DFT results

| formula | symmetry | case | theory | E_strain [meV atom⁻¹] | average in-plane stress (tensile positive) [GPa] |
|---|---|---|---|---|---|
| ordered Sc₀.₆In₀.₄N | I4/mmm, No. 139 | +1.5% isotropic strain within the (110) plane | MACE-MPA-0 (machine-learned potential) | 4.995 | 4.242 |